| formula | space group | functional | density of states within about 0.2 eV of the Fermi level [states/eV per atom] |
|---|---|---|---|
| Ti₂Ni₄AlGa | P4/mmm, tetragonal | r²SCAN | 0.860 |